An O atom (bonded to 2 Ga and 1 Zn; 3.58 Å from the defect) at an O vacancy holding two H (charge 0; as two H on metals; the missing O was bonded to 3 In and 1 Zn; nearest metals In at 2.1 Å, In at 2.3 Å, Zn at 2.3 Å, In at 2.4 Å and Zn at 2.9 Å) in amorphous InGaZnO4 was studied in LAK on r2SCAN geometries (remark: such values missed their lab check; a learned potential made the glass; includes a lasting rearrangement of the glass), where its ¹⁷O NMR quadrupolar coupling parameter C_Q equals 3.71 MHz.